Within r2SCAN, Ti2 Zn1 Zr3 in P4/mmm (using the MgZr3Ti2 cell parameters) is found to have a mean distance to the nearest neighbour of 3.051 Å and a mean distance from the Zn site to its 12 nearest neighbours of 3.087 Å.

Nb2 Pd1 Si2 in Immm ([100] axis strained by +1.5%, remaining dimensions unchanged) was studied in r2SCAN, where its mean distance to the nearest neighbour equals 2.505 Å, its shortest distance from Nb to its first shell of neighbours equals 2.715 Å and its longest distance from Nb to its first shell of neighbours equals 3.337 Å.

Within PBEsol, Au2 Na2 Te4 Th1 in C2/m is found to have a mean distance to the nearest neighbour of 2.848 Å, a lattice constant b of 4.468 Å and a lattice constant c of 6.981 Å.

Al1 In1 S6 Zn3 in R3m (using the Zn3GaAlS6 cell parameters) was studied in r2SCAN+D3(BJ), where its mean distance to the nearest neighbour equals 2.302 Å and its mean distance from the In site to its 4 nearest neighbours equals 2.428 Å.

Cu3Al2 in I4/mmm (on the lattice of Pd3Al2) was studied in r2SCAN, where its mean distance to the nearest neighbour equals 2.631 Å and its mean distance from the Cu site to its 14 nearest neighbours equals 2.818 Å.

MgZnO2 in P4/nmm (-3% biaxial strain in the (001) plane, other dimensions held) was studied in r2SCAN, where its mean distance to the nearest neighbour equals 2.057 Å, its shortest distance from Zn to its first shell of neighbours equals 2.057 Å and its longest distance from Zn to its first shell of neighbours equals 2.162 Å.

As4 Ga7 Sb3 in R3m (using the Al7As4Sb3 cell parameters) was studied in r2SCAN, where its mean distance to the nearest neighbour equals 2.512 Å and its mean distance from the Ga site to its 4 nearest neighbours equals 2.554 Å.

Within r2SCAN, Al1 Ga2 Mn3 in Cmmm ([010], [001] shear strain component = +3%) is found to have a mean distance to the nearest neighbour of 2.618 Å, a shortest distance from Ga to its first shell of neighbours of 2.612 Å and a longest distance from Ga to its first shell of neighbours of 2.717 Å.

Within r2SCAN, Ag1 Zr3 in Pm-3n (using the Zr3Zn cell parameters) is found to have a mean distance to the nearest neighbour of 2.824 Å and a mean distance from the Ag site to its 12 nearest neighbours of 3.067 Å.

Within r2SCAN, Al1 Hf2 Si2 in Immm ((010) in-plane biaxial strain of +1.6%, no out-of-plane cell relaxation) is found to have a mean distance to the nearest neighbour of 2.577 Å, a shortest distance from Hf to its first shell of neighbours of 2.797 Å and a longest distance from Hf to its first shell of neighbours of 3.463 Å.

Ga2 Li2 S3 Se1 in C2 ([001], [010] shear strain component = +6.75%) was studied in r2SCAN, where its mean distance to the nearest neighbour equals 2.327 Å, its shortest distance from Se to its first shell of neighbours equals 2.389 Å and its longest distance from Se to its first shell of neighbours equals 2.566 Å.

1T-tin(IV) selenide ([11-20], [0001] shear strain component = +1.12%) was studied in HSE06+D3, where its mean distance to the nearest neighbour equals 2.697 Å, its shortest distance from Se to its first shell of neighbours equals 2.697 Å and its longest distance from Se to its first shell of neighbours equals 2.701 Å.

Within r2SCAN, chalcopyrite AIS in I-42d ((001) in-plane biaxial strain of -4.5%, no out-of-plane cell relaxation) is found to have a mean distance to the nearest neighbour of 2.433 Å, a shortest distance from S to its first shell of neighbours of 2.425 Å and a longest distance from S to its first shell of neighbours of 2.460 Å.

Within r2SCAN, C3 Si2 Ti1 in I-4m2 ([001] axis strained by +1.5%, remaining dimensions unchanged) is found to have a mean distance to the nearest neighbour of 1.927 Å, a shortest distance from Ti to its first shell of neighbours of 2.034 Å and a longest distance from Ti to its first shell of neighbours of 2.034 Å.

C1 Si1 V1 Zr1 in P-3m1 (using the TiVCSi cell parameters) was studied in r2SCAN, where its mean distance to the nearest neighbour equals 2.188 Å and its mean distance from the Zr site to its 3 nearest neighbours equals 2.183 Å.

Within rVV10, S4 Se2 Ti1 V2 in P-3m1 (using the TiSn2S4Se2 cell parameters) is found to have a mean distance to the nearest neighbour of 2.507 Å and a mean distance from the V site to its 6 nearest neighbours of 2.538 Å.

Within r2SCAN, Au1 Ca1 Sn1 Zn2 in I4mm (using the CaAuZn2Ge cell parameters) is found to have a mean distance to the nearest neighbour of 2.669 Å and a mean distance from the Sn site to its 5 nearest neighbours of 2.591 Å.

Within r2SCAN, Al1 Au1 Ca1 Sr1 in Amm2 (using the SrCaAuZn cell parameters) is found to have a mean distance to the nearest neighbour of 2.896 Å and a mean distance from the Al site to its 2 nearest neighbours of 2.586 Å.

Within r2SCAN, Ca1 Mg3 N6 Ta2 in P1 (using the CaMg3As2N6 cell parameters) is found to have a mean distance to the nearest neighbour of 1.953 Å and a mean distance from the Ta site to its 4 nearest neighbours of 1.921 Å.

ZrGeO4 in Cmmm (+1.5% biaxial strain in the (001) plane, other dimensions held) was studied in HSE06, where its mean distance to the nearest neighbour equals 1.955 Å, its shortest distance from O to its first shell of neighbours equals 1.913 Å and its longest distance from O to its first shell of neighbours equals 2.154 Å.

Within r2SCAN, D1a WNi4 ([110] axis strained by +2.4%, remaining dimensions unchanged) is found to have a mean distance to the nearest neighbour of 2.518 Å, a shortest distance from W to its first shell of neighbours of 2.521 Å and a longest distance from W to its first shell of neighbours of 2.597 Å.

Within r2SCAN, Ag1 C2 Sn1 Ti4 in P-6m2 (using the MgTi4SnC2 cell parameters) is found to have a mean distance to the nearest neighbour of 2.361 Å and a mean distance from the Ag site to its 12 nearest neighbours of 3.093 Å.

Ga1 Lu1 Na2 S4 in I-4 (using the LuAg2GaS4 cell parameters) was studied in HSE06, where its mean distance to the nearest neighbour equals 2.381 Å and its mean distance from the Na site to its 4 nearest neighbours equals 2.630 Å.

Within HSE06, wurtzite gallium(III) arsenide ((11-20) in-plane biaxial strain of +3%, no out-of-plane cell relaxation) is found to have a mean distance to the nearest neighbour of 2.494 Å, a shortest distance from As to its first shell of neighbours of 2.494 Å and a longest distance from As to its first shell of neighbours of 2.535 Å.

InVO4 in Pnc2 (on the lattice of InNbO4) was studied in r2SCAN, where its mean distance to the nearest neighbour equals 1.838 Å and its mean distance from the V site to its 4 nearest neighbours equals 1.780 Å.

tetraarsenic pentasulfide in P21 (using the P4S5 cell parameters) was studied in r2SCAN+D3(BJ), where its mean distance to the nearest neighbour equals 2.244 Å and its mean distance from the As site to its first shell of neighbours equals 2.362 Å.

Br6 Cd1 Pb1 Tl2 in R3 (using the Tl2SrPbBr6 cell parameters) was studied in r2SCAN, where its mean distance to the nearest neighbour equals 2.965 Å and its mean distance from the Cd site to its 6 nearest neighbours equals 2.852 Å.

ordered PbSe0.75S0.25 in Cm (using the Sn4Se3S cell parameters) was studied in PBEsol, where its mean distance to the nearest neighbour equals 2.719 Å and its mean distance from the Pb site to its first shell of neighbours equals 2.833 Å.

silicon disulfide in P42/nmc (using the GeS2 cell parameters) was studied in r2SCAN+D3(BJ), where its mean distance to the nearest neighbour equals 2.172 Å and its mean distance from the Si site to its 4 nearest neighbours equals 2.172 Å.

Ti2Pt2GeSi in R3m (-2.25% uniaxial strain along [0001], other dimensions held) was studied in r2SCAN, where its mean distance to the nearest neighbour equals 2.506 Å, its shortest distance from Si to its first shell of neighbours equals 2.483 Å and its longest distance from Si to its first shell of neighbours equals 2.535 Å.

Cd1 Ga2 Ge1 O6 in P-3m1 (using the CdGa2SnO6 cell parameters) was studied in r2SCAN+D3(BJ), where its mean distance to the nearest neighbour equals 1.936 Å and its mean distance from the Ge site to its 6 nearest neighbours equals 2.034 Å.

Within r2SCAN, Ba2 F2 Te2 Zn1 in P-4m2 ([001], [100] shear strain component = +1.12%) is found to have a mean distance to the nearest neighbour of 2.670 Å, a shortest distance from Te to its first shell of neighbours of 2.692 Å and a longest distance from Te to its first shell of neighbours of 2.704 Å.